## Ir₂ZnGe (space group P4/mmm)
DFT (r2SCAN) results
electrons per atom (filled shells, Ge 4p): 2.9
band centre from the Fermi level (filled shells, Ge 4p): -5.84 eV